Computed values

When interstitial O near the interface of amorphous HfO2 on monolayer MoS2 (0.0 Å into the monolayer MoS2 from interface 2, bonded to 1 Hf + 1 S at charge 0, bonded to 1 Hf + 1 S at charge -2) is calculated with HSE06+D3(BJ) (remark: one site in one model; a metastable level; includes a wider rearrangement of the stack; not converged with the cell's size; this method missed its lab check), the defect level (0/-1) above the valence band edge of monolayer MoS₂ is 2.03 eV, the trap depth ε(0/-1) below the monolayer MoS₂ CBM is 0.09 eV, the defect level (0/-1) above EV of a-HfO₂ is 2.94 eV, the trap depth below the conduction band of amorphous HfO₂, 0/-1 transition is 2.61 eV, the defect level (-1/-2) above the valence band edge of monolayer MoS₂ is 1.94 eV and the trap depth ε(-1/-2) below the monolayer MoS₂ CBM is 0.18 eV. When the sulfur vacancy near the interface between hexagonal BN and monolayer MoS₂ (1.5 Å from interface 1 in monolayer MoS₂) is calculated with HSE06+D3(BJ) (remark: one site in one model; one charge is only metastable; includes a wider rearrangement of the stack; a broken-symmetry spin state; this method missed its lab check), the defect level (-1/-2) above the valence band edge of monolayer MoS₂ is 2.21 eV.